DFT results

PbSiC2 (R3m), Bi substituting for Pb, under -1% of biaxial strain in the (0001) plane (on the ordered crystal's own axes), 1 in 7 | PW91 (remark: doubtful: it includes the strain energy of another functional's geometry) | substitution energy E$_{sub}$ 0.67 eV
ordered Ge$_{1.5}$Si$_{1.5}$N$_{4}$ (P-6, hexagonal), B incorporated on the Si sublattice (BSi), 1 in every 6 substituted | PET-OMat-S (machine-learned potential) | substitution energy E$_{sub}$ 2.54 eV
InAlPSb (Pmm2, orthorhombic), neutral Sb vacancy (VSb), vs. pure elements, 32 atoms/cell | DFT (PBEsol) | formation enthalpy 1.79 eV
Cs$_{2}$TiBrICl$_{4}$ (I4mm, tetragonal) | DFT (LDA) | enthalpy of formation -1.95 eV/atom